According to r²SCANh, F₁₂Li₃OS₂Ta₃ (P4/n, No. 85) has a formation energy per atom of -3.10 eV per atom.